When [HfCl2(H2O)5]²⁺ in aqueous solution (pentagonal dipyramidal, spin singlet) is calculated with B3LYP-D4/C-PCM with 12 explicit outer waters, the av. Hf–Cl bond distance is 2.519 angstrom, the mean Hf–O(water) bond distance is 2.196 angstrom, the number of solute–H···OH₂ hydrogen bonds to the outer waters is 9 and the total number of HBs accepted from the outer solvating waters is 1.